Compound; Space group; Method; Volumetric mass density [g/cc]; Cohesive energy (E_coh) [eV/atom]; Density of states at the Fermi level [per eV per atom]
Mn3Co2NiAs3; Amm2; r2SCAN; 7.83; 3.92; 0.422